## H-terminated Si(111) (one H per surface Si atom), etch step (*Si)SiH2F + H(g) → *Si• + SiH3F(g) (H• breaking the last Si-Si back bond), 1.15 nm² surface cell
HSE06-D3(BJ)//r²SCAN+rVV10 results
remark: not checked against measurements
initial-state adsorption energy Ead (negative for binding): -0.02 eV
ΔE (separated reactants → separated products): -0.85 eV
reaction energy ΔEr (free reactants to adsorbed products, desorption excluded): -1.15 eV
desorption energy E_des of the volatile product: 0.30 eV

## α-cristobalite SiO₂(101) surface with 4.9 single silanol groups/nm², reaction O-SiHCl2* + H2O → O-SiCl2(OH)* + H2 (co-reactant's ligand exchange; following O-H* + SiHCl3 → O-SiHCl2* + HCl; the grafted Si is bonded to one O of the surface), 1.63 nm² supercell
r²SCAN+rVV10 results
remark: not checked against measurements
reactant Ead (negative for exothermic adsorption): -0.72 eV
ΔE_rxn (separated reactants → separated products): -1.21 eV
final-state energy with the by-product desorbed, referenced to the isolated reactants (best site found): -1.33 eV
energy of reaction with all products still adsorbed, relative to the isolated reactants: -1.27 eV
E_des of the gas-phase product: 0.06 eV

## otherwise H-covered Ge(001) with a (2×1) reconstruction, reaction PH2C(CH3)3(g) → PH2* + C(CH3)3* (dissociative adsorption) at the two atoms of one dimer (bare Ge and bare Ge), 2.56 nm² surface cell
rev-vdW-DF2//r²SCAN+rVV10 results
remark: not checked against measurements
pre-reaction adsorption energy, negative when bound: -1.30 eV
reaction energy relative to the separated reactants: -1.65 eV